DFT results

hybrid DFT (HSE06) run on monoclinic hafnium oxide [P21/c, monoclinic], Ag substituting for Hf, spin-polarized, total moment 0 μB at charge state +1 and 1 μB at charge state 0 (remark: one charge is never the lowest (negative U); the host also self-traps holes; such energies were too low in their lab check) finished: vertical photoionization energy (hole release from charge +1) = 3.04 eV